Task: estimate the DFT (PBEsol) result for MgPt2Al (I4/mmm, no. 139).
Answer: elastic Debye temperature 317.9 K

Q: What does hybrid DFT (HSE06) give for Ti2Ni (I4/mmm) (+2.4% biaxial strain in the (001) plane)?
A: The calculated band gap is 0.00 eV.

Q: What does DFT (PBEsol) give for ordered PbMgS0.5TeSe0.5 (Amm2, no. 38)?
A: The volume is 28.5 Å³/atom.

Task: estimate the PET-OMat-S (machine-learned potential) result for LaMnFePb2 (I-4m2) (remark: not the ground state).
Answer: lowest optical phonon at the zone centre (negative if imaginary) -46.71 cm⁻¹

Q: What does DFT (PBEsol) give for HfSn2O6 (Cm, no. 8)?
A: The calculated smallest direct gap is 2.168 eV.

Q: What does hybrid DFT (HSE06) give for Al4GeHfO10 (Amm2, no. 38)?
A: The calculated band gap is 5.88 eV.

Q: What does r²SCAN+SOC give for CaMn2As2 (P-3m1) (+2% biaxial strain in the (0001) plane) (remark: not the ground state)?
A: The density of states within about 0.2 eV of the Fermi level is 0.243 states/eV per atom, the largest spin moment on one atom is 4.391 μB and the largest orbital moment on one atom, in size is 0.005 μB.

Q: What does PET-OMat-S (machine-learned potential) give for VOsPt2 (P4/mmm, no. 123)?
A: The bulk modulus is 271 GPa.

Task: estimate the PBEsol+DMFT result for Ti2N (P-3m1, no. 164) (+3.6% shear strain between [11-20] and [1-100]).
Answer: calculated band gap 0.00 eV

Task: estimate the DFT (PBEsol) result for Na2AuBi (Cmcm, no. 63).
Answer: lowest optical phonon at the zone centre (negative if imaginary) 39.09 cm⁻¹

Task: estimate the PET-OMat-S (machine-learned potential) result for LaPt2Au (C2/m, no. 12) (remark: doubtful).
Answer: volume 19.7 Å³/atom

Q: What does PET-OMAD-S+D3(BJ) (machine-learned potential) give for LiAgGa2Se4 (I-42m)?
A: The lowest optical phonon at the zone centre (negative if imaginary) is 45.22 cm⁻¹.